## Sc2PbSnO6 in R3
PBE results
CBM effective mass: 0.81 m_0

## W4Mo3N7 in P-6m2, P-6m2 order with 7% unlike pairs
PBEsol results
volume: 10.0 Å³ per atom